## PdAg2F (space group P-6m2)
r²SCAN results
energy of formation: -0.61 eV per atom

## Rh5LaSb2 (space group Immm, orthorhombic)
r²SCAN results
states at Fermi level with spin-orbit coupling: 0.65 per eV per atom

## ZnCuYP2 (space group P3m1, trigonal)
HSE06 results
calculated least direct gap: 1.40 eV
calculated band gap with spin-orbit coupling: 0.49 eV

## Mn4Sm8Ba5O21 (space group I4/m, tetragonal)
r2SCAN+U results
electron density of states mass: 3.0 m_e
effective density of conduction states at 300 K: 1.3e+20 per cm³
distance to the next conduction band of its spin: 0.30 eV
hole mass: 20 m_e
hole density of states mass: 14 m_e
effective density of valence states at 300 K: 1.4e+21 per cm³

## Al6Ga3Ag (space group Cmc2_1, orthorhombic)
r²SCAN results
field gradient Vzz (Ag): 4.40 ×10²¹ V/m²
field gradient's asymmetry (Ag): 0.18

## In2AlCrS6 (space group C2/c)
r²SCAN results
electrons per atom (filled shells, In 5s): 0.9
band centre from the valence band top (filled shells, In 5s): -6.59 eV
electrons per atom (filled shells, In 5p): 1.5
electrons per atom (filled shells, Al 3p): 1.7
electrons per atom (filled shells, Cr 3d): 4.6
band centre from the valence band top (filled shells, Cr 3d): -2.18 eV

## CrCo3Se4 (space group P-43m, cubic)
r²SCAN results
mean Bader basin volume (Co): 13.7 Å³
mean Bader basin volume (Cr): 11.5 Å³
mean Bader basin volume (Se): 28.6 Å³

## TiSiO4 (space group F-43m, cubic)
r²SCAN results
gap slope with pressure: 51.3 meV/GPa
calculated gap slope with log volume: -6.24 eV
calculated least direct gap slope with log volume: -6.65 eV
hydrostatic bulk modulus: 122 GPa